Calculations on GeSi5N8 (I-4) (+3% biaxial strain in the (001) plane, other dimensions held) with HSE06@PBE yield a calculated band gap of 4.70 eV.
Calculations on PbZrN2 (P3m1) (at 6 GPa) with LDA yield a calculated band gap of 0.26 eV.
With PBEsol, we obtain for titania (anatase) (in the IrO$_{2}$ lattice) a calculated band gap of 1.98 eV. Experiment gives unstrained TiO2 (anatase, I41/amd) a band gap of 3.2 eV (bulk value).
Calculations on γ-CuBr (F-43m) (+1% biaxial strain in the (001) plane) with HSE06 yield a calculated band gap of 1.27 eV. In experiments on unstrained CuBr (zinc blende, F-43m), the band gap is 3.05 eV (298 K).
With HSE06@PBE, we obtain for Li$_{8}$GeO$_{6}$ (R$\bar{3}$) (in the Li$_{8}$SnO$_{6}$ lattice) a calculated band gap of 5.25 eV.
With vdW-DF-cx, we obtain for GeSi2O6 (C2) (-2.25% biaxial strain in the (100) plane, other dimensions held) a calculated band gap of 4.37 eV.
With PBE, we obtain for SrFe$_{2}$PbO$_{6}$ (P4/mmm) (P = 8 GPa) a calculated band gap of 0.00 eV.
With PBE0, we obtain for ScZnInO4 (R3m) a calculated band gap of 4.20 eV.
Calculations on hafnium orthosilicate (HfSiO$_{4}$) (C2) with HSE06@PBE yield a calculated band gap of 6.22 eV. Experiment gives HfSiO4 (amorphous) a band gap of 6.0 eV.
Calculations on GaP (I4mm) (at 1.5 GPa) with HSE06 yield a calculated band gap of 0.00 eV. Measurements on GaP (zincblende, F-43m) at ambient pressure find a band gap of 2.27 eV (300 K, indirect).
Calculations on FeMn (Pm$\bar{3}$m) (P = 10 GPa) with MS2 yield a calculated band gap of 0.00 eV.
With PBEsol, we obtain for TaVO$_{5}$ (Cm) (uniaxial strain ε = +4.5% along [100]) a calculated band gap of 1.55 eV.
Calculations on Ti2Mo4Co7 (R3m) with PBE yield a calculated band gap of 0.00 eV.
With HSE06, we obtain for Ba$_{2}$MnHgS$_{4}$ (P4/mmm) a calculated band gap of 0.00 eV.
With HSE06, we obtain for an ultrathin sheet of GeBi$_{2}$Te$_{4}$ a calculated band gap of 0.73 eV.
With TPSS, we obtain for CrFePd$_{6}$ (I4mm) a calculated band gap of 0.00 eV.
Calculations on Sr$_{2}$TiN$_{2}$Br$_{2}$ (I4/mmm) (P = 5 GPa) with PBE+rVV10L (remark: doubtful: the gap is so narrow that the bands may be crossed or inverted) yield a calculated band gap of 0.10 eV.
Calculations on TiRuIrAl (P4mm) with HSE03 yield a calculated band gap of 0.00 eV.
With WC, we obtain for SrAl$_{2}$ (Fd$\bar{3}$m) (in the BaAl$_{2}$ lattice) a calculated band gap of 0.00 eV.
With rSCAN, we obtain for IrNi$_{5}$Cu$_{2}$Al$_{8}$ (Cmmm) (uniaxial strain ε = +2.4% along [100]) a calculated band gap of 0.00 eV.
Calculations on InScO$_{3}$ (Cm) with GW (G0W0@PBE) yield a calculated band gap of 4.09 eV.
Calculations on sodium lanthanum titanate (NaLaTi$_{2}$O$_{6}$) (I$\bar{4}$2m) (ε$_{biax}$ = +2.4% in the (100) plane) with GW (G0W0@PBE) yield a calculated band gap of 3.26 eV.
With PBEsol, we obtain for MgZnAl4O8 (F-43m) (+1.5% biaxial strain in the (111) plane, other dimensions held) a calculated band gap of 4.10 eV.
With HSE06@PBE, we obtain for ordered Sn$_{0.5}$Si$_{0.5}$C (P3m1) (uniaxial strain ε = -1% along [0001]) a calculated band gap of 1.60 eV.